Simulation summary

optB88-vdW run on SSb2Sc3 (10-10) surface in P-3m1, 13.6 Å thick film (remark: doubtful: it includes the strain energy of another functional's geometry) finished: surface energy = 1.31 J/m²
PET-OMAD-S (machine-learned potential) run on Al4CuRu (101) surface in P4/mmm, 10.0 Å thick film finished: surface energy = 1.22 J/m²
DFT (PBEsol) run on CSi3 (11-20) surface in P-6m2, 8.5 Å thick film finished: surface energy = 0.34 J/m²
HSEsol+SOC run on InSb2Zn2 (11-20) surface in P-3m1, 6.5 Å thick film (remark: doubtful: it includes the strain energy of another functional's geometry) finished: surface energy = 0.53 J/m²
PET-MAD-S 1.6 (machine-learned potential) run on AsScTe (100) surface in P4/nmm, 7.8 Å thick film finished: surface energy = 0.69 J/m²
r2SCAN meta-GGA run on In2NTi6 (10-10) surface in P-3m1, 20.4 Å thick film finished: surface energy = 1.71 J/m²
DFT (PBEsol) run on CoNi (100) surface in Pnma, 8.5 Å thick film finished: surface energy = 2.62 J/m²
HSE06 hybrid DFT run on IrO4Sc (010) surface in P21/c, 7.6 Å thick film (remark: doubtful: it includes the strain energy of another functional's geometry) finished: surface energy = 1.46 J/m²
r2SCAN meta-GGA run on Na4InBr5 in I4/m, (100) surface, 9.6 Å film finished: surface energy = 0.15 J/m²
HSE06 hybrid DFT run on Cu4Ge4Ta5 (101) surface in I4/m, 6.9 Å thick film (remark: doubtful: it includes the strain energy of another functional's geometry) finished: surface energy = 2.34 J/m²
r2SCAN+SOC run on Mg2Rh2Si (100) surface in P4/mbm, 6.1 Å thick film (remark: doubtful: it includes the strain energy of another functional's geometry) finished: surface energy = 1.91 J/m²
DFT (PBEsol) run on GdPtSi (110) surface in I41md, 11.6 Å thick film finished: surface energy = 1.40 J/m²
PBEsol+SOC run on XA-type CoGaMn2 (110) surface, 4.0 Å thick film finished: surface energy = 2.42 J/m²
r2SCAN-L run on Al3As4Ga2Sb (010) surface in Imm2, 8.2 Å thick film (remark: doubtful: it includes the strain energy of another functional's geometry) finished: surface energy = 0.69 J/m²
DFT (PBEsol) run on CrRuIrGa in F-43m, (110) surface, 6.3 Å film (remark: not the ground state) finished: surface energy = 2.45 J/m²
r2SCAN+SOC run on BaBiFS2 (100) surface in P4/nmm, 10.5 Å thick film finished: surface energy = 0.53 J/m²
r2SCAN meta-GGA run on AlCo4W (10-10) surface in P-3m1, 4.0 Å thick film finished: surface energy = 2.45 J/m²
DFT-LDA run on Ba2O6SrTa (010) surface in C2/m, 12.1 Å thick film (remark: doubtful: it includes the strain energy of another functional's geometry) finished: surface energy = 1.02 J/m²
PET-MAD-S 1.6 (machine-learned potential) run on Ca2Pd3Sb2 in C2/m, (100) surface, 9.9 Å film finished: surface energy = 0.78 J/m²
DFT-LDA run on Al3CuRu (110) surface in I4mm, 6.6 Å thick film (remark: doubtful: it includes the strain energy of another functional's geometry) finished: surface energy = 1.69 J/m²
HSE06 hybrid DFT run on LaYRuPd in F-43m, (110) surface, 4.9 Å film (remark: doubtful: it includes the strain energy of another functional's geometry) finished: surface energy = 0.88 J/m²
vdW-DF3-opt1 run on GeO4Rh (010) surface in Cmmm, 12.6 Å thick film (remark: doubtful: it includes the strain energy of another functional's geometry) finished: surface energy = 1.61 J/m²
SCAN+rVV10 run on KNaO2Zn (001) surface in C2/c, 8.9 Å thick film (remark: doubtful: it includes the strain energy of another functional's geometry) finished: surface energy = 0.67 J/m²
HSE12s run on simple cubic polonium (311) surface, 11.9 Å thick film (remark: doubtful: it includes the strain energy of another functional's geometry) finished: surface energy = 0.23 J/m²